{"formula": "amorphous SiO2 with 4.1×10¹⁴ OH/cm²", "case": "reaction [CH3O3S]* + MoO2Cl2 → Cl* + [CH3O3S]MoO2Cl at a full inhibitor layer of methanesulfonic acid (bound by MeSO3H + OH* → CH3SO3* + H2O; 3.4 per nm²), 1.45 nm² surface unit cell, gas-phase pressure of 10 Pa", "xc": "transition-state theory on optB88-vdW//r²SCAN+rVV10", "remark": "not checked against measurements; an unconfirmed saddle; one patch of a glass that a learned potential made; the slab has a lower form; with estimated vibrations", "lg(r_net / s⁻¹) per site, competing pathways excluded, T = 250 °C": -10.0, "lg(r_net / s⁻¹) per site, competing pathways excluded, T = 400 °C": -7.8, "lg(r_net / s⁻¹) per site, competing pathways excluded, T = 550 °C": -6.4}